DFT results

Formula  Space group  System  Functional  Remark  Result
a-In-Ga-O (cation ratio In:Ga = 1:5)  -  O atom (bonded to 1 In and 2 Ga; 3.32 Å from the defect) at interstitial H (charge -1; as a hydroxyl; nearest metals Ga at 2.6 Å, Ga at 2.7 Å, Ga at 2.8 Å, Ga at 2.9 Å and Ga at 3.0 Å)  r2SCAN  such values missed their lab check; a learned potential made the glass; metals trap two of the electrons, and in HSE06 such forms are almost never as stable as charge +1; includes a lasting rearrangement of the glass  ¹⁷O quadrupole coupling constant (C_Q) 3.59 MHz; electric field gradient asymmetry parameter 0.61
OH/H-terminated Ge(100)-(2×1) (one of each per dimer, all OH on the same side of the dimer row)  -  band of the C-C stretch of CH3 bonded to C (mixed with the N-C stretch of CH3 bonded to N; N-C stretch of CH2 bonded to C and N; the 2nd highest in wavenumber of 3 such; one mode per cell) at the reacting site after the step O-H* + Hf(NEtMe)4 → O-Hf(NEtMe)3* + HNEtMe, A_cell = 1.3 nm²  PBEsol  the product may have lower forms  bond length averaged over the stretching bonds 1.523 Å
MoO2Cl2 on an AlN(10-10) slab terminated by one NH2 per top Al atom and one H per top N atom  -  molecularly adsorbed at 1.08 per nm²  r2SCAN+rVV10  -  surface deformation energy 1.10 eV; adsorbate deformation energy 1.52 eV; ΔE_int of the deformed adsorbate and slab -4.25 eV; non-local van der Waals contribution to the adsorption energy -0.43 eV; change in vibrational zero-point energy (ZPE) due to adsorption 0.02 eV; highest adsorbate harmonic frequency 998 1/cm
Ir(hfac)(CO)2* → Ir(hfac)(CO)* + CO* on Ir(111) + 23.0 B/nm²  -  1.61 nm² cell, hfac: hexafluoroacetylacetonate  harmonic transition-state theory on RPBE//rev-vdW-DF2  the surface itself rearranges; the layer rearranges into a higher form than its reference, and a lower one may exist; the layer has a lower arrangement that the search missed; the search may have missed a lower arrangement of the layer; may be too fast, as any rise to the separated fragments isn't counted  log10(k_f/s⁻¹) at 200 °C 5.1; log10(k_f/s⁻¹) at 300 °C 6.7; log10(k_f/s⁻¹) at 400 °C 7.8
amorphous In-Ga-Zn-O (In:Ga:Zn = 1:4:1)  -  Ga atom (bonded to 4 O; 3.90 Å from the defect) at an O vacancy holding two H (charge +2; as one H on metal and a hydroxyl; the missing O was bonded to 3 Ga and 1 Zn; nearest metals Ga at 1.8 Å, Ga at 2.0 Å, Ga at 2.4 Å, Zn at 2.7 Å and Ga at 3.5 Å)  r2SCAN  not checked against measurements; a learned potential made the glass; without the cell's charged background, about 0.2 eV higher per unit of positive charge; with the core hole its sign may differ  initial-state Ga 1s core-level binding energy shift relative to the Ga average in the defect-free film 0.66 eV; initial-state ΔBE(Ga 1s) vs. the same atom without the defect 0.39 eV
Al(CH3)3Cl* + Cu* → Al(CH3)2Cl* + Cu(CH3)* step on Al/Cu-terminated η2-phase CuAl(001) in the b < c < a axis setting  -  -  r2SCAN+rVV10//rev-vdW-DF2  the same calculation in rev-vdW-DF2 missed its lab check  E_TS − E_IS, with the reactants adsorbed separately as the initial state 0.59 eV
near-interface trivalent silicon (two N back bonds, one O back bond), Si4O5N2 on Si(001)  -  1.9 Å into the amorphous Si4O5N2 from interface 1, total charge 0, reaction: Si-Cl + H2O → Si-OH + HCl  r2SCAN+rVV10  one path at one site in one model; more than one step, with one saddle converged; not checked against measurements  activation barrier in the forward direction 1.68 eV; energy of the transition state relative to the final state 2.07 eV
the gas-phase protolysis W(CH3)6 + HBr → W(CH3)5Br + CH4  -  -  r2SCAN-D4//ωB97X-D3(BJ)  the same calculation in ωB97M-V missed its lab check on transition metals' reaction enthalpies  enthalpy change from reactants to products at 298 K -158.6 kJ mol⁻¹
β-Si3N4(0001) with respective NH2 and NH surface densities of 6.0 and 6.0 nm⁻²  -  reaction N-H* + N-Ti(NMe2)3* → (N)2Ti(NMe2)2* + HNMe2 (later ligand exchange; following N-H* + Ti(NMe2)4 → N-Ti(NMe2)3* + HNMe2; the grafted Ti is bonded to one NH of the surface), lateral cell size 1.50 nm²  transition-state theory on HSE06-D3(BJ)//r2SCAN+rVV10 with a ωB97M-V cluster correction  r2SCAN+rVV10 missed its lab check on barriers; may be largely strain  log₁₀(k/s⁻¹) for barrier crossing at 100 °C -3.2; log₁₀(k/s⁻¹) for barrier crossing at 200 °C 0.2; log₁₀(k/s⁻¹) for barrier crossing at 300 °C 2.4; log₁₀(k/s⁻¹) for barrier crossing at 400 °C 3.9
surface reaction CH2C* → CHC* + H* over θ-CuAl2(101) (Al/Cu termination)  -  -  optB88-vdW//rev-vdW-DF2  the same calculation in rev-vdW-DF2 missed its lab check; the surface itself rearranges  barrier height from the adsorbed reactant to the transition state 1.19 eV
Ga vacancy with added 3 H near the interface of SiO2 on the polar faces of GaN  -  3.3 Å inside GaN from interface 1, SiO2/GaN on the (0001) Ga face  r2SCAN  one site in one model; this method missed its lab check  N–H bond length in charge state 0 1.015 Å; harmonic N-H bond-stretching frequency, q = 0 3495 1/cm; anharmonic ν(N-H), q = 0 3343 1/cm; harmonic N-D stretch wavenumber at charge state 0 2554 1/cm; anharmonic N-D LVM wavenumber, q = 0 2472 1/cm
AlTi2N  No. 194  one O atom captured by the N monovacancy, O coordinated by 6 Ti  PBEsol on rescaled r2SCAN geometries  not checked against measurements  binding energy E_b between the vacancy and the O interstitial (zero-point vibrations omitted, positive if binding is favourable) 2.55 eV; trapping energy of interstitial oxygen at the vacancy (positive if trapping is favourable, including r2SCAN zero-point energy) 2.55 eV
GaN (gallium mononitride)  -  tungsten-for-gallium substitution, charge +1, spin 1, about C3v symmetry, nucleus: N with 4 Ga at 1.93 to 1.96 Å, 4.48 Å from the atom with the most spin, mean of 6 alike  r2SCAN on HSE06 geometries  in a test radical the isotropic part was over 25% off the all-electron value  ¹⁴N isotropic hyperfine coupling constant 0.81 MHz; ¹⁴N anisotropic hyperfine constant b (A∥ = a + 2b) 0.11 MHz
a-In-Zn-O (cation ratio In:Zn = 1:1)  -  Zn atom (bonded to 4 O; 3.70 Å from the defect) at interstitial H (charge -1; as H on metal; nearest metals Zn at 1.6 Å, Zn at 1.7 Å, In at 3.3 Å, Zn at 3.5 Å and In at 3.6 Å)  LAK on r2SCAN geometries  such values missed their lab check; a learned potential made the glass; usually not the lowest form at this charge  nuclear quadrupole coupling constant C_Q of ⁶⁷Zn -25.3 MHz
Al2O3 on InGaZnO4 (both amorphous)  -  O atom (bonded to 1 S at 1.62 Å and 2 Al at 1.81 to 1.95 Å; bonded to the added S; 3.8 Å into the amorphous Al2O3 from the interface) at an O vacancy with added S (charge +4; 5.3 Å into the amorphous Al2O3 from the interface) in a stack  HSE06 ΔSCF  atoms' shifts narrowly missed their lab check; one small model of the interface; includes a wider rearrangement of the stack; atoms move off their sites  O 1s core-level shift relative to the same atom in the defect-free structure 3.72 eV
Ni atom dissolved interstitially in amorphous Ta2O5  -  charge state q = +2, electron chemical potential at midgap, average over the cells' most stable sites  r2SCAN  not checked against measurements; a learned potential made the glass  dissolution energy relative to bulk Ni -0.64 eV; solution energy with a gas-phase Ni atom as reference -5.23 eV
hexagonal lanthanum(III) oxide  -  missing oxygen atom adjacent to a fluorine-for-oxygen substitution, most stable configuration of each charge state  HSE06  not checked against measurements  relaxation volume for q = -1, E_F at the VBM 7.0 Å3; relaxation volume for q = -1, E_F at the CBM 6.2 Å3
molybdenite (molybdenum(IV) sulfide)  No. 194  tungsten-for-molybdenum substitution adjacent to a nitrogen-for-sulfur substitution, 2H polytype, at the measured lattice, charge -1, atom: N with 1 W at 2.01 Å and 2 Mo at 2.03 Å, part of the defect  HSE06 ΔSCF on r2SCAN geometries  such values missed their lab check  N 1s core-level shift with respect to N_S in the -1 charge state 0.00 eV
the reaction Al(C2H5)3Cl* → Al(C2H5)2Cl* + C2H5* on Al/Ru-terminated RuAl(110)  -  -  RPBE//rev-vdW-DF2  this method puts whole depositions too far uphill; a bond is so stretched that an adsorbate may be little more than its pieces  ΔE_rxn (species adsorbed separately) -0.98 eV
HfC (hafnium(IV) carbide)  No. 225  vacancy-assisted titanium migration, substitutional on the Hf site, paired with V_Hf  r2SCAN  not checked against measurements; a lower path may be missing; activation energies built on it missed their lab check  migration barrier in all three dimensions 5.70 eV; highest saddle-point energy for solute jumps, relative to the most stable solute–vacancy pair 5.70 eV
polar orthorhombic (Pca21) ZrO2 with La on 12.5% of the cation sites and W on 6.25% of the cation sites  -  unstressed, one Zr26La4W2O64 SQS, uniform polarization inversion, SA-type oxygen displacement across the cation planes, Pbcm structure on the path  r2SCAN  the same calculation in r2SCAN+rVV10 missed its lab check; real films switch at far lower fields  forward-switching intrinsic E_c, from the steepest gradient of the energy–polarization path 15.3 MV/cm; intrinsic coercive field from the maximum slope of the switching path, backward 19.0 MV/cm
initially bare Cu(111), after adsorbing 18.2 Br per nm²  -  removal of one surface atom as CuBr(g), 0.66 nm² cell  r2SCAN+rVV10  not checked against measurements; a lower structure may exist; a rebuilt layer, which a real surface needn't reach; an upper bound; r2SCAN+rVV10's magnetism here may be an artefact  energy required for removal at the least strongly held site found, any ligands being taken from the surface 2.31 eV
adsorbate-free AlAs(110)  -  reaction Si2H6(g) → SiH3* + SiH3* (dissociative adsorption; SiH3 goes to the Al atom and SiH3 to the As atom) at two bonded surface atoms (bare Al and bare As), lateral cell size 1.36 nm²  HSE06-D3(BJ)//r2SCAN+rVV10  r2SCAN+rVV10 missed its lab check on barriers  barrier height ΔE‡ referenced to the adsorbed reactant state 1.35 eV; transition-state energy relative to the separated reactants 0.35 eV; barrier ΔE‡ to the back reaction 1.63 eV; overall reaction barrier, taken as the largest uphill energy difference from any earlier to any later state 1.35 eV
volume diffusion of Nb in BCC Mo  -  -  RPBE  the same calculation in r2SCAN missed its lab check  migration energy of the substitutional niobium–molybdenum vacancy complex 1.23 eV
GaF3(01-12) with a single GaF3 unit added  -  reaction Ga* + 3 F* + 2 Si(CH3)3(OCH3)(g) → GaF(OCH3)2(g) + 2 SiF(CH3)3(g) at the added Ga atom (originally bonded to 6 F), A = 2.01 nm² per surface cell  RPBE//r2SCAN+rVV10  r2SCAN+rVV10 missed its lab check on which materials etch  energy change of the overall reaction per etched atom 0.29 eV
diamond cubic Si  Fd-3m  interstitial Pd, neutral  HSE06  rough, as an atom is too loosely held to be harmonic  isotropic on-site force constant of Pd 3.1 eV/Å²
model structure 2 for the GeO2-on-Ge(001) system  -  O atom (bonded to 2 Ge at 1.73 to 1.78 Å with an angle of 125°; 3.7 Å from the defect's centre; 1.7 Å into the amorphous GeO2 from the interface) at a Ge dangling bond (backed by three Ge) (charge -1; 0.3 Å into the amorphous GeO2 from the interface) in a stack  r2SCAN ΔSCF on HSE06 geometries  atoms' shifts narrowly missed their lab check; one small model of the interface  core-level shift (CLS) of O 1s from its mean binding energy inside the pristine (defect-free) amorphous GeO2 -1.11 eV
monoclinic ZrO2  P21/c  Nb on Zr's site next to Si on Zr's site, charge 0, spin 1/2, about C1 symmetry, nucleus: Si with 4 O at 1.64 to 1.72 Å, part of the defect, 3.8 Å from the atom with the most spin  DD-PBE0 on HSE06 geometries  -  integrated spin magnetization in the atom's Voronoi volume 0.001 electrons
single PtS2 sheet placed on a single polar sheet of CuGaP2Se6  -  commensurate √3×√3/1×1 stack, 30° relative rotation, matching strain applied to the polar layer, its dipole moment directed towards PtS2, which faces its copper side  HSE06 on r2SCAN+rVV10 geometries  not checked against measurements; the polarity is only the starting one, as the polar layer doesn't keep both  calculated band gap 1.40 eV
amorphous In-Ga-Zn-O (In:Ga:Zn = 2:1:1)  -  O atom (bonded to 3 In; 2.63 Å from the defect) at an O vacancy holding one H (charge -1; as H on metal; the missing O was bonded to 1 In, 1 Ga and 1 Zn; nearest metals Ga at 1.5 Å, In at 1.8 Å, Zn at 2.1 Å, In at 3.6 Å and In at 3.6 Å)  HSE06 on r2SCAN geometries  such values missed their lab check; a learned potential made the glass; it may ionize in a larger cell; metals trap two of the electrons, and in HSE06 such forms are almost never as stable as charge +1  ¹⁷O quadrupole coupling constant (C_Q) 4.11 MHz
4H-carborundum  No. 186  phosphorus-for-carbon substitution adjacent to a magnesium-for-silicon substitution, on the quasi-cubic site of C and the quasi-cubic site of Si, net spin 2 μB at charge +1 and 1 μB at charge 0  HISS  the spin is unsure; such values missed their lab check  Franck–Condon shift d_FC in charge state +1, from the geometry of charge state 0 0.46 eV; HR factor, q = +1, starting at the q = 0 geometry 7.3; effective phonon frequency ħΩ for charge state +1 in the +1/0 configuration coordinate diagram 56 meV; Franck–Condon shift d_FC in charge state 0, from the geometry of charge state +1 0.49 eV; HR factor, q = 0, starting at the q = +1 geometry 7.4; effective phonon frequency ħΩ for charge state 0 in the +1/0 configuration coordinate diagram 60 meV
amorphous In-Zn oxide (In:Zn = 1:2)  -  Zn atom (bonded to 3 O; to 4 O without the defect; 2.49 Å from the defect) at an O vacancy holding one H (charge +1; as H on metal; the missing O was bonded to 5 Zn; nearest metals Zn at 1.9 Å, Zn at 2.0 Å, Zn at 2.1 Å, Zn at 2.4 Å and Zn at 2.5 Å)  r2SCAN  not checked against measurements; a learned potential made the glass; without the cell's charged background, about 0.2 eV higher per unit of positive charge; with the core hole its sign may differ  initial-state Zn 1s core-level binding energy shift relative to the Zn average in the defect-free film 0.71 eV; initial-state ΔBE(Zn 1s) vs. the same atom without the defect 0.59 eV